First-principles data

## clean Ru(0001) surface, reaction [C2H5O]* + MoO2Cl2 → Cl* + [C2H5O]MoO2Cl at a full inhibitor layer of ethanol (bound by EtOH → C2H5O* + ½ H2; 5.7 per nm²), at a gas pressure of 10 Pa, in a 1.57 nm² simulation cell
transition-state theory on rev-vdW-DF2//r²SCAN+rVV10 results
remark: not checked against measurements; a higher saddle may lie on the way; a lower path may exist; from a constrained structure, not a true saddle; the adsorbed precursor is ionized, so this holds only at about one per cell; the top may be a constrained point on the way into the layer; with estimated vibrations
activation energy for reaction out of the adsorbed state from the Arrhenius equation at 400 °C: 0.68 eV
decadic logarithm of the rate coefficient in s⁻¹ for reaction out of the adsorbed state at 400 °C: 7.1

## clean TiN(100) surface, reaction Ta(NMe2)5 → Ta(NMe2)4* + NMe2* (Ta(NMe2)5 = pentakis(dimethylamido)tantalum), at a gas pressure of 10 Pa, in a 1.16 nm² simulation cell
transition-state theory on rev-vdW-DF2//r²SCAN+rVV10 results
remark: this method missed its lab check on sticking probabilities; crowded by its periodic images
activation energy for reaction out of the adsorbed state from the Arrhenius equation at 250 °C: 1.13 eV
decadic logarithm of the rate coefficient in s⁻¹ for reaction out of the adsorbed state at 250 °C: 4.0
log10(k_−1/s⁻¹) for the reverse step at 250 °C: 3.9
log10 of the forward turnover frequency in s⁻¹ at 250 °C, neglecting the reverse reaction: -2.7

## a-HfO₂ with a surface OH coverage of 6.7 per nm², reaction O-H* + HfCl4 → O-HfCl3* + HCl at a full inhibitor layer of trimethoxy(phenyl)silane (bound by SiPh(OMe)3 + H* → SiC8H11O2* + CH4O; 2.5 per nm²), less one molecule per cell,, at a gas pressure of 10 Pa, in a 1.19 nm² simulation cell
transition-state theory on r²SCAN+rVV10 results
remark: not checked against measurements; one patch of a glass that a learned potential made; the reference layer relaxed to a lower form; with estimated vibrations
activation energy for reaction out of the adsorbed state from the Arrhenius equation at 250 °C: 1.71 eV
log10(A / s⁻¹) for the reaction from the adsorbed state at 250 °C: 13.1
decadic logarithm of the rate coefficient in s⁻¹ for reaction out of the adsorbed state at 250 °C: -3.4
log10(k_−1/s⁻¹) for the reverse step at 250 °C: 1.5
Arrhenius activation energy for desorption of the gaseous product at 250 °C: 0.38 eV
log10 of the prefactor of desorption of the gaseous product in s⁻¹ at 250 °C: 14.2

## methylated amorphous SiO2 (a model of SiOCH), with 2.8 Si-CH3 and 1.4 OH per nm², reaction OH* + HexSH → C6H13S* + H2O (HexSH = hexanethiol), 1.45 nm² cell, gas at 10 Pa
transition-state theory on r²SCAN+rVV10 results
remark: this method missed its lab check on sticking probabilities; one patch of a glass that a learned potential made; the slab may have a lower form
activation energy for reaction out of the adsorbed state from the Arrhenius equation at 250 °C: 1.65 eV
log10(A / s⁻¹) for the reaction from the adsorbed state at 250 °C: 11.9
decadic logarithm of the rate coefficient in s⁻¹ for reaction out of the adsorbed state at 250 °C: -4.0
log10(k_−1/s⁻¹) for the reverse step at 250 °C: 3.2
log10 of the reaction probability at 250 °C: -14.4

## clean Cu(111) surface, reaction Ru(EtCp)2 → C14H17Ru* + H* (by C-H scission; Ru(EtCp)2 = bis(ethylcyclopentadienyl)ruthenium) at a full inhibitor layer of HCOOH (bound by HCOOH → CHO2* + ½ H2; 6.7 per nm²), less one molecule per cell,, at a gas pressure of 10 Pa, in a 1.48 nm² simulation cell
transition-state theory on rev-vdW-DF2//r²SCAN+rVV10 results
remark: not checked against measurements; an unconfirmed saddle; with estimated vibrations
activation energy for reaction out of the adsorbed state from the Arrhenius equation at 250 °C: 1.70 eV
decadic logarithm of the rate coefficient in s⁻¹ for reaction out of the adsorbed state at 250 °C: -2.5
log10(k_−1/s⁻¹) for the reverse step at 250 °C: 11.0
log10 of the reaction probability at 250 °C: -13.7

## clean Mo(110) surface, reaction C4H7O* + H2O → butanal + OH* at a full inhibitor layer of butanal (bound by butanal → C4H7O* + ½ H2; 5.9 per nm²), at a gas pressure of 10 Pa, in a 1.54 nm² simulation cell
transition-state theory on optB88-vdW//r²SCAN+rVV10 results
remark: r2SCAN+rVV10 missed its lab check on layers' densities and losses; a higher saddle may lie on the way; the reference surface relaxed to a lower form
activation energy for reaction out of the adsorbed state from the Arrhenius equation at 250 °C: 0.51 eV
decadic logarithm of the rate coefficient in s⁻¹ for reaction out of the adsorbed state at 250 °C: 5.8
log10(k_−1/s⁻¹) for the reverse step at 250 °C: 3.4
log10 of the reaction probability at 250 °C: -8.8

## clean Pt(111) surface, reaction [C2H3O2]* + MoCl5 → Cl* + [C2H3O2]MoCl4* at a full inhibitor layer of acetic acid (bound by AcOH → C2H3O2* + ½ H2; 7.2 per nm²), at a gas pressure of 10 Pa, in a 1.67 nm² simulation cell
transition-state theory on r²SCAN+rVV10 results
remark: not checked against measurements; an unconfirmed saddle; each molecule is taken to wait as the bound ion; the adsorbed precursor is ionized, so this holds only at about one per cell; with estimated vibrations
activation energy for reaction out of the adsorbed state from the Arrhenius equation at 400 °C: 2.94 eV
log10(A / s⁻¹) for the reaction from the adsorbed state at 400 °C: 11.9
decadic logarithm of the rate coefficient in s⁻¹ for reaction out of the adsorbed state at 400 °C: -10.1

## pristine Ge(100) with tilted dimers in a p(2×2) arrangement, reaction SiHCl3 → SiHCl2* + Cl*, at a gas pressure of 10 Pa, in a 1.28 nm² simulation cell
transition-state theory on HSE06-D3(BJ)//r²SCAN+rVV10 results
remark: r2SCAN+rVV10 missed its lab check on sticking probabilities; a lower path may exist
activation energy for reaction out of the adsorbed state from the Arrhenius equation at 250 °C: 0.49 eV
decadic logarithm of the rate coefficient in s⁻¹ for reaction out of the adsorbed state at 250 °C: 7.4
log10(k_−1/s⁻¹) for the reverse step at 250 °C: -3.9
log10 of the forward turnover frequency in s⁻¹ at 250 °C, neglecting the reverse reaction: 1.3